(0001)-oriented elemental bismuth-I surface, 7.8 Å film by PBE+D3(BJ) => work function 4.15 eV [experiment: Bi (R-3m): work function = 4.4 eV (average of many determinations)]
ZrN, (10-10) film, about 11 Å thick by PBE => work function 3.95 eV